Calculations on the Si–Si0.71875Ge0.1875Sn0.09375 heterointerface (substrate: Ge(001)) with HSE06+SOC yield a calculated first layer's gap of 0.469 eV.